Simulation summary

Measurements on GaAs (F-43m) find an ionisation energy of 5.4 eV (clean surface prepared in UHV, approximate). PBE0@PBE predicts that a (101̄0) slab of WZ gallium monoarsenide (t_film = 6.9 Å) has an ionization potential of 5.7 eV.
AM05 gives a 2D form of Hf1 S1 Se1 an ionization potential of 5.8 eV.
rev-vdW-DF2 predicts that a (110) slab of CaCl₂ (calcium dichloride) (space group Fm3̄m) (t_film = 4.7 Å) has an ionization potential of 6.8 eV.
optB88-vdW predicts that the (010) surface of Bi3SbSeTe5 (space group Cm) (4.3 Å film) has an ionization potential of 4.8 eV.
PBEsol+D3 gives a sheet of SnZnSe2 (space group R3m) (2 layers) (remark: doubtful) an ionization potential of 4.4 eV.
PBE gives the (110) surface of Pb2SSe (space group P4/mmm) (9.0 Å film) an ionization potential of 4.2 eV.
RPBE gives a 2D form of Bi1 Cl2 O2 Y1 an ionization potential of 6.8 eV.
PBEsol predicts that a (100) slab of ordered Ga₀.₆Al₀.₄Sb (space group Imm2) (t_film = 4.3 Å) has an ionization potential of 5.0 eV.